Simulation summary

[PBEsol] ScLuO3 in P3m1, +3.6% biaxial strain in the (0001) plane: volume = 12.0 Å3/atom
[LAK] ZrSe2, nanosheet: lowest optical phonon frequency at Γ (imaginary shown as negative) = 104.4 cm⁻¹
[PET-OMat-S (machine-learned potential)] Zn2SnGeN4 in Pc: bulk elastic modulus = 142 GPa
[GFN1-xTB (tight binding)] In4AsP3 in P-43m: empirically estimated Vickers hardness = 3.291 GPa, aggregate compressional wave velocity VP = 4.385 km s⁻¹, transverse wave speed cT in a polycrystalline solid = 2.123 km s⁻¹, θD from elastic constants = 237.0 K
[PBEsol] Mn2Fe2CoNi3 in P4mm, at 5 GPa (remark: doubtful): net magnetic moment μ = 0.97 μB per atom
[PBE] HfTaSi4 in F222, +1.2% shear strain between [100] and [010]: mean distance to the closest neighbouring atom = 2.594 Å, d_min(Si–first shell) = 2.566 Å, first-shell Si bond distance (max.) = 3.320 Å
[LDA] Ge2Al2Te5 in P-3m1 (remark: without LO-TO splitting): highest optical phonon frequency at Γ = 294 cm⁻¹
[SevenNet-l3i5 (machine-learned potential)] LiCu2Al2 in P4/nmm (remark: without LO-TO splitting): highest optical phonon frequency at Γ = 367 cm⁻¹
[revPBE+D3(BJ)] InPbSe2 in P4/mmm: formation enthalpy = -0.47 eV atom⁻¹
[rev-vdW-DF2] HfNbN2 in P-6m2, on the lattice of HfMoN2: D(E) averaged from about 0.2 eV below to about 0.2 eV above EF = 0.483 states/eV per atom, Fermi velocity averaged over the Fermi surface = 5.588 10⁵ m/s
[WC] Zn4VN4 in P-43m: net magnetic moment μ = 0.10 μB per atom
[LDA] Hf2Ag in Cmcm: calculated band gap Eg = 0.00 eV